Calculated properties

PET-OMat-S (machine-learned potential) predicts that a Ga_Pt center (next to 4 Mo and 8 W) in tetragonal ordered W1.5Mo1.5Pt (P4mm) (substitution level 1/8) has a substitutional energy of 0.62 eV.